Computed values

1. V4SbSe8 (I-4m2): r2SCAN density of states within about 0.4 eV of the Fermi energy 0.485 states/eV per atom, spin polarization near the Fermi level -27.54 %, largest atomic spin magnetic moment 1.175 μ_B
2. rock-salt GaTe (Fm-3m), Pt substituting for Ga, 1 in 27: r2SCAN (remark: doubtful) density of states within about 0.4 eV of the Fermi energy 0.404 states/eV per atom
3. Pd3Cd (Pm-3m): BLYP density of states within about 0.4 eV of the Fermi energy 0.868 states/eV per atom
4. Ti6VMoC4 (R3m), neutral C vacancy defect (next to 1 Mo, 4 Ti and 1 V), 24 atoms per supercell: HSE06 density of states within about 0.4 eV of the Fermi energy 0.514 states/eV per atom
5. YMo2Si2C (P4/mmm): LDA density of states within about 0.4 eV of the Fermi energy 0.556 states/eV per atom
6. SrLaRu2Ge2 (P4mm), Ga dopant on a Ge site (site 1 of 2), 1 out of 8: HSE06 density of states within about 0.4 eV of the Fermi energy 0.492 states/eV per atom
7. ScZn2Ga2 (I4/mmm), Al substituting for Ga, 1 in 10: HSE12 density of states within about 0.4 eV of the Fermi energy 0.182 states/eV per atom
8. HfNbMn2 (Fm-3m): BEEF-vdW density of states within about 0.4 eV of the Fermi energy 0.850 states/eV per atom, spin polarization near the Fermi level -25.27 %, largest atomic spin magnetic moment 0.385 μ_B
9. Cr3PdN (R-3m): r2SCAN (remark: not the ground state; doubtful) density of states within about 0.4 eV of the Fermi energy 1.216 states/eV per atom
10. W2As3 (C2/m): BLYP density of states within about 0.4 eV of the Fermi energy 0.382 states/eV per atom
11. InAl5N3P3 (P3m1): r²SCAN+SOC density of states within about 0.4 eV of the Fermi energy 0.069 states/eV per atom
12. MgMnPd6 (I4mm): r²SCAN+rVV10 density of states within about 0.4 eV of the Fermi energy 0.713 states/eV per atom, spin polarization near the Fermi level -9.63 %, largest atomic spin magnetic moment 4.289 μ_B
13. body-centered cubic W, substitutional Bi, 1 out of 32: r2SCAN density of states within about 0.4 eV of the Fermi energy 0.446 states/eV per atom
14. Hf5Si3 (P63/mcm), Ru substituting for Hf (8-fold site), 1 in 20: r2SCAN density of states within about 0.4 eV of the Fermi energy 0.509 states/eV per atom
15. CoPdNi4 (Cmmm): r2SCAN (remark: doubtful: the cell isn't fully relaxed) density of states within about 0.4 eV of the Fermi energy 1.075 states/eV per atom, spin polarization near the Fermi level -74.78 %, largest atomic spin magnetic moment 2.114 μ_B
16. Sc4SnC2Sb (P-6m2), neutral Sc vacancy defect (site 1 of 2), 32 atoms per supercell: SOGGA11 density of states within about 0.4 eV of the Fermi energy 0.351 states/eV per atom
17. WAl12 (Im-3), Na dopant on an Al site, 1 out of 24: rev-vdW-DF2 density of states within about 0.4 eV of the Fermi energy 0.389 states/eV per atom
18. Hf2Zr3MoN6 (P31m): LAK density of states within about 0.4 eV of the Fermi energy 0.346 states/eV per atom
19. La2Cu2O5 (Pbam): vdW-DF3-opt1 density of states within about 0.4 eV of the Fermi energy 0.248 states/eV per atom
20. Fe4Al3Si (P4/mmm): PBEsol density of states within about 0.4 eV of the Fermi energy 0.995 states/eV per atom, spin polarization near the Fermi level -39.92 %, largest atomic spin magnetic moment 0.670 μ_B
21. BaCaMn2O5 (P4/mmm): TASK (remark: not the ground state) density of states within about 0.4 eV of the Fermi energy 0.168 states/eV per atom, spin polarization near the Fermi level 100 %, largest atomic spin magnetic moment 3.845 μ_B
22. AlB2-type BaGa2 (P6/mmm): r2SCAN density of states within about 0.4 eV of the Fermi energy 0.521 states/eV per atom
23. W2Ru5Co (Amm2), neutral Co vacancy, 32-atom cell: r2SCAN density of states within about 0.4 eV of the Fermi energy 0.853 states/eV per atom
24. Ag5Al3 (R3m), Cd substituting for Ag (site 4 of 5), 1 in 20: r2SCAN (remark: doubtful) density of states within about 0.4 eV of the Fermi energy 0.257 states/eV per atom